When I substituting for Br in CaCl2-type calcium dibromide (Pnnm) (1 in every 16 substituted) is calculated with LAK, the theoretical max. energy gap near EF is 4.699 eV and the theoretical electronic gap between occupied and empty levels is 4.699 eV.
When ordered GaSe0.5S0.5 (P-6m2) is calculated with BLYP+D3, the theoretical max. energy gap near EF is 1.006 eV and the theoretical electronic gap between occupied and empty levels is 1.006 eV.